Simulation summary

Formula & Space group & System & Functional & Remark & Result & observed \\
\hline
BaUO4 & Pbcm, orthorhombic & - & r2SCAN & - & ΔEf -3.44 eV/atom & formation enthalpy = -1997.1 kJ/mol, or -3.4498 eV/atom \\
PbSn3Te4 & Cmmm, orthorhombic & conduction-band electrons & r2SCAN + SOC & The undoped crystal's own electrons and holes change the coefficient by 10 μV/K or more up to 10¹⁹ per cm³ at 300 K, up to 10¹⁹ at 600 K and up to 10²⁰ at 900 K, and the second set's often at heavier doping and lower temperature too. Those values, of which some even have their sign reversed, hang on the gap, and on giving electrons and holes the same relaxation time. r2SCAN usually makes a gap too narrow. HSE06 gives these bands a gap of 0.05 eV & absolute Seebeck coefficient S(T = 600 K) at doping level N = 1e+18 cm⁻³ 38 uV/K; absolute Seebeck coefficient S(T = 600 K) at doping level N = 1e+19 cm⁻³ -64 uV/K; absolute Seebeck coefficient S(T = 600 K) at doping level N = 1e+20 cm⁻³ -149 uV/K; absolute Seebeck coefficient S(T = 600 K) at doping level N = 1e+21 cm⁻³ -93 uV/K & - \\
Cu3Mo2O9 & P-1, triclinic & - & r2SCAN and PBEsol+U & - & highest infrared-active longitudinal optical mode frequency 984 cm⁻¹ & - \\
BaZn2V2O8 & P-3 & - & HSE06 & - & electronic dielectric constant 3.05; refractive index 1.75; birefringence 0.023; electronic zero-frequency reflectivity R(0) 0.074; electronic polarizability volume 21.1 Å³ per formula unit & - \\